Simulation summary

1. IrCs2FCl5 in I4mm, #107: r2SCAN+D3(BJ) net magnetic moment μ 0.1 μ_B/atom
2. (11-20) MnYCsBr6 surface in P312, #149, film thickness 7.0 Å: DFT-HSE06 net magnetic moment μ 0.6 μ_B/atom
3. AlPt3Fe2 in Cmmm, #65: HISS net magnetic moment μ 1.2 μ_B/atom
4. LaFeIrSi2 in I-4m2, (100) surface, 12.2 Å film: r2SCAN+rVV10 (remark: doubtful) net magnetic moment μ 0.2 μ_B/atom
5. V3Nb3GeSi2 in P-62m, #189: optPBE-vdW net magnetic moment μ 0.3 μ_B/atom
6. Al4Fe3VMn4Ti4 in P-43m, #215: BEEF-vdW (remark: doubtful) net magnetic moment μ 0.8 μ_B/atom
7. Rh6Fe2B in Fm-3m, #225: DFT-HSE06 net magnetic moment μ 1.1 μ_B/atom
8. (11-20) Ni2PdCo surface in P-6m2, #187, film thickness 6.4 Å: DFT-PBEsol net magnetic moment μ 0.9 μ_B/atom
9. Co3V, (0001) film, roughly 14 Å in thickness, outermost Co sites occupied by Fe: DFT-PBEsol (remark: doubtful) net magnetic moment μ 0.4 μ_B/atom
10. CoPdNi3 in Imm2: BEEF-vdW net magnetic moment μ 0.8 μ_B/atom
11. (010) double perovskite OsFeCa2O6 surface, film thickness 8.3 Å: DFT-r2SCAN (remark: doubtful: the run may have ended in a false, metastable or unconverged electronic or spin state) net magnetic moment μ 0.8 μ_B/atom
12. (100) ZnGdAsO surface in P4/nmm, #129, film thickness 5.9 Å: DFT-r2SCAN net magnetic moment μ 1.8 μ_B/atom